DFT results

formula & symmetry & functional & bulk modulus K [GPa] \\
\hline
PbSe$_{6}$Si$_{2}$Sn & P312 & rVV10 & 25 \\